gaseous [La(tBu)3]2
functional: PBE0-D3(BJ)
total dipole moment: 1.09 D
highest occupied molecular orbital eigenvalue, ε_HOMO: -4.99 eV
calculated energy difference between the LUMO and the HOMO: 4.54 eV
zero point energy: 1877.7 kJ mol⁻¹
entropy at 298 K and standard pressure: 978 J/(mol K)
ω of the strongest IR band (harmonic): 2978 cm⁻¹

adsorbed aluminum cluster of 4 atoms on the clean Ti-terminated TiN(111) surface, lowest form found, unreacted with the surface
functional: PBEsol
remark: the same calculation in r2SCAN+rVV10 missed its lab check; a larger cell may hold a lower, longer shape; the slab's magnetism may be an artefact
energy released per atom when isolated adatoms aggregate into the cluster (positive if exothermic): 0.46 eV
adatom detachment energy (one atom, final state an isolated adatom): 0.51 eV
formation energy per atom relative to the bulk metal: -0.51 eV
Eb = (E_slab + n E_atom − E_cluster/slab)/n: 4.32 eV
energy to split into supported clusters of 2 and 2 atoms: 1.05 eV

ZB GaAs, point defect Er(Ga)
functional: DD-RSH-CAM
remark: a further charge may be stable
stable dopant charge state q (the only one): 0.00 e

gaseous c-C3H6, name: cyclopropane
functional: binary-encounter-Bethe (BEB) theory on Hartree-Fock orbitals with an ωB97M-V threshold
remark: not checked against measurements
incident electron energy at maximum ionization cross section: 74 eV

CdCl2-type NiI2 (R-3m, No. 166)
functional: rev-vdW-DF2
remark: not checked against measurements; open d shells are described poorly without a U
formation energy (from solid Ni and I₂ gas): -0.4 eV/atom

BF3 on p(2×2)-O/Ir(111), 0.25 ML O in fcc hollows, coverage 0.98 per nm², intact
functional: vdW-DF2
remark: a bond of the surface opens
minimum B-O distance between adsorbate B and surface O: 1.51 Å

amorphous Ga2O3, Ga atom (bonded to 4 O; 3.29 Å from the defect) at an O vacancy holding two H (charge 0; as two H on metals; the missing O was bonded to 4 Ga; nearest metals Ga at 1.8 Å, Ga at 2.1 Å, Ga at 2.2 Å, Ga at 2.3 Å and Ga at 3.2 Å)
functional: HSE06 on r2SCAN geometries
remark: such values missed their lab check; a learned potential made the glass
nuclear quadrupole coupling constant C_Q of ⁷¹Ga: 9.3 MHz

Cl-covered Si(110), reaction SiH4(g) + Cl* → H* + SiH3Cl(g) (exchange with a surface group; the two bonds swap partners) at a surface Si atom, 1.25 nm² cell
functional: HSE06-D3(BJ)//r2SCAN+rVV10
remark: not checked against measurements; includes the strain of a crowded layer
energy of adsorption before reaction, with negative values for bound states: -0.21 eV
reaction energy with both reactants and products at infinite separation: -0.41 eV
reaction energy to the adsorbed product state, referenced to the separated reactants, before desorption: -0.72 eV
E_des of the gaseous product: 0.31 eV

freestanding ZrO2 membrane with (011) faces and 8 cation layers, derived from the polar oIII polymorph (Pca2_1), polar axis c, 1×2 cell, with 3 × (F⁻ added on the positive face and O replaced by F on the negative face) per 76 Å² cell
functional: r2SCAN+rVV10
remark: not checked against measurements; it may have no barrier to the lower form; only metastable
ECN of cation layer 1 from the P+ surface: 5.5
ECN of cation layer 2 from the P+ surface: 6.7
ECN of cation layer 3 from the P+ surface: 6.8
ECN of cation layer 4 from the P+ surface: 6.9
ECN of cation layer 5 from the P+ surface: 6.8
ECN of cation layer 6 from the P+ surface: 6.5

bare Mo(110), reaction Mo(C6H6)2 → C12H11Mo* + H* (by C-H scission) at a full inhibitor layer of acetic acid (bound by AcOH → C2H3O* + O* + ½ H2; 3.9 per nm²), 1.54 nm² cell
functional: r2SCAN+rVV10
remark: not checked against measurements; the top may be a constrained point on the way into the layer
energy barrier with respect to the adsorbed state: 2.48 eV

electron attachment to an isolated Sn(SH)2 molecule with dissociation into neutral Sn(SH) and the SH⁻ anion
functional: PBE0-D3(BJ)//ωB97X-D3(BJ)
remark: not checked against measurements
thermochemical reaction threshold ΔE(0 K): 0.91 eV

single Ir atom on a freestanding h-BN sheet, one layer thick, with one N atom removed, where it lands from below
functional: r2SCAN+rVV10
remark: this method missed its lab check
height relative to the layer mid-plane (negative below): -1.45 Å

AlN (P6_3mc, No. 186), N PKA, wurtzite structure, bonded to 4 Al, 192-atom cell at 0 K, kicked along [0.45 -1 0.55 0.56], 32° from pointing at a bonded neighbour, on a line that passes 1.0 Å from the Al atom 1.6 Å ahead, one trajectory after a recoil of 22.6 eV
functional: r2SCAN molecular dynamics
potential energy increase ΔU with respect to the ideal lattice after 293.5 fs: 13.40 eV

Ru(Me-amd)(CO)2 adsorbed on Ru(0001), Me-amd: N,N'-dimethylacetamidinate
functional: optB88-vdW//rev-vdW-DF2
remark: the same calculation in rev-vdW-DF2 missed its lab check
energy of formation from Ru(s), CH4(g), NH3(g), H2O(g) and H2(g): 5.01 eV

the reaction Rh(acac)2* → Rh(CH3C(O)CHC(CH2)O)(acac)* + H* on Rh(111), acac: acetylacetonate
functional: rev-vdW-DF2
remark: this method missed its lab check
activation energy from the adsorbed reactant: 0.42 eV

Cu (Fm-3m, No. 225), in uniaxial strain normal to (100), lateral lattice held
functional: RPBE
true tensile stress at 1.2% strain: 1.78 GPa
true tensile stress at 3% strain: 4.28 GPa
true tensile stress at 6% strain: 7.98 GPa
true tensile stress at 9% strain: 11.1 GPa
true tensile stress at 12% strain: 13.7 GPa
true tensile stress at 15% strain: 15.8 GPa

single gas-phase pair of neutral Na and Pt atoms, lowest electronic state found, head-on collision, by centre-of-mass energy
functional: scalar-relativistic CCSD(T)
remark: not checked against measurements; lacks spin-orbit coupling, which matters here
internuclear separation at closest approach for E = 1 eV: 1.833 Å
internuclear separation at closest approach for E = 3 eV: 1.707 Å
internuclear separation at closest approach for E = 10 eV: 1.488 Å
internuclear separation at closest approach for E = 30 eV: 1.262 Å
internuclear separation at closest approach for E = 100 eV: 1.000 Å

dissociation of gaseous SiCl2(PH3) into SiCl2 and PH3
functional: CCSD(T)//ωB97X-D3(BJ)
remark: not checked against measurements
BDE(0 K): 0.26 eV

amorphous Al2O3 surface at a coverage of 7.2 OH per nm², O atom (bonded to C, and to Al of the surface) of intact adsorbed benzaldehyde, coverage 0.90 per nm²
functional: PBEsol ΔSCF on r2SCAN+rVV10 geometries
remark: its lab check passed, but had no case like this; one small patch, and a learned potential made the glass; the surface is metastable, as it has a lower form; less sure, as electrons probably drifted into a level that the hole pulls down
O 1s binding energy (referenced to the vacuum level of the adsorbate-free surface, calibrated to one measured line): 537.92 eV
O 1s chemical shift referenced to the substrate's own O 1s line: 1.88 eV

gaseous MoHBr4
functional: ωB97M-V//PBE0-D3(BJ)
multiplicity (2S + 1) of the ground state: 2

the fifth intermediate in the aqueous cleavage of the Si-N bond of Si(NH2)2F-NHSiH3 (a cluster model of silicon nitride) by HF with acetic acid, 3 further explicit waters, etchant at 1 mol/L, its parts already together, associative path; at this point: adduct
functional: ωB97M-V/SMD//B3LYP-D4
Wiberg index of the scissile Si–N bond to the leaving group: 0.45
IAO charge on the central Si atom: 1.85 e
IAO partial charge of the leaving nitrogen atom: -0.95 e
bond order (Wiberg) of the new Si–O linkage: 0.63

ZnO (P6_3mc, No. 186), Fe substituting for Zn at the I1 intrinsic stacking fault on (0001), charge +1
functional: r2SCAN
iron Bader net charge at the nearest site to the fault plane: 1.74 e
distance between iron and its closest atom, for Fe on the site nearest the fault plane: 1.9 Å
Bader charge of Fe far from the fault: 1.74 e
nearest-neighbor distance of Fe far from the fault: 1.9 Å

gas-phase formation of Rh(CH2CHCH2)2Cl and CH3CHCH2 from Rh(CH2CHCH2)3 and HCl by protonolysis
functional: transition-state theory with Eckart tunneling on ωB97M-V//ωB97X-D3(BJ)
remark: this method missed its lab check on rates
log10 of the per-collision reaction probability at 100 °C in the high-pressure limit: -10.3
log10 of the per-collision reaction probability at 200 °C in the high-pressure limit: -9.1
log10 of the per-collision reaction probability at 300 °C in the high-pressure limit: -8.3
log10 of the per-collision reaction probability at 400 °C in the high-pressure limit: -7.7

wurtzite GaN (P63mc), B on Ga's site next to F on N's site, charge 0, C3v symmetry, local vibrational mode: the 4th highest of 5, 2-fold degenerate, in a phonon gap
functional: r2SCAN
fraction of the mode's kinetic energy on an N atom 1.61 Å from the defect's B (larger fraction of 2 such atoms): 0.21
KE(N)/KE(mode) for N at 1.61 Å from defect B (lower ratio of 2 such atoms): 0.21
normalized kinetic energy distribution (KED) weight in the mode for a neighboring N atom 1.62 Å away from the defect's B: 0.20
KE(defect B)/KE(mode): 0.18
KE(defect F)/KE(mode): 0.03